Calculated properties

At the DFT-r2SCAN level, the P_C defect in 4H-SiC (P63mc) (polytype 4H, cubic (k) C lattice site, charge state q = +1) shows a radial distance R of the 4 nearest Si atoms from P of 2.14 Å and a radial force constant kr between P and each of its 4 nearest Si neighbours of 14.3 eV/Å².

According to one-shot HSE06 on r²SCAN+rVV10 orbitals and geometries, an unsupported 8-cation-layer (101) slab cleaved from ferroelectric o-ZrO2 (Pca21) (polar axis along c, 3 HCl adsorbed on each surface per 37 Å² cell) (remark: this method missed its lab check; it may have no barrier to the lower form; sensitive to the arrangement of H; only metastable; the k-mesh can miss a band edge) has an IE from the bulk valence band edge (P⁺ face) of 9.37 eV and an IP (bulk VBM, P⁻ surface) of 9.74 eV.

According to r²SCAN+rVV10, a full inhibitor layer of phenol (bound by phenol → C6H5O* + H*, opening a bond of the surface) on methylated a-SiO2 (SiOCH model) with 2.8 Si-CH3 and 1.4 OH per nm² (surface cell area 1.45 nm², 3.4 molecules nm⁻²) (remark: one patch of a glass that a learned potential made; the slab may have a lower form; this layer may not form) has a fractional coverage based on van der Waals radii of 0.90, a largest pinhole diameter of 1.4 Å and a mean molecular height above the surface, measured to the topmost atom of 4.0 Å.

At the a collision-limit estimate on ωB97M-V//PBE0-D3(BJ) level, the gas-phase reaction AlF3(C2H4) → AlF3 + C2H4 (remark: not checked against measurements) shows an upper limit of log10 k∞ (k∞ in s⁻¹) at 200 °C of 8.9, an upper limit of log10 k∞ (k∞ in s⁻¹) at 300 °C of 10.2 and an upper limit of log10 k∞ (k∞ in s⁻¹) at 400 °C of 11.1.